Computed values

monoclinic Hf₃TiW₄As₈ (space group Cm, no. 8) by r²SCAN → mean interatomic distance between titanium and its 8 nearest neighbouring atoms 2.751 angstrom, mean interatomic distance between hafnium and its 8 nearest neighbouring atoms 2.787 angstrom
Zn2Sn2GeO8 (space group C2/m), (100) surface, 5.2 Å film by HSE06@PBE → computed band gap 3.86 eV